| crystal | symmetry | case | method | remark | result |
|---|---|---|---|---|---|
| AlBiO3 | C2/m | +2% biaxial strain in (001), no Poisson relaxation | HSE06 | - | theoretical bandgap energy 3.91 eV |
| Ag3SbTe3 | R3c | - | PET-OMAD-S (machine-learned potential) | - | E_f 0.01 eV atom⁻¹ |
| Zr3Ni | P4/mmm | - | PBEsol | - | bulk modulus B0 120 GPa |
| TaPd2 | Immm | (100) biaxial strain, ε = -1.5% | r2SCAN | without LO-TO splitting | highest phonon wavenumber at q = 0 (without LO–TO splitting) 217 cm⁻¹ |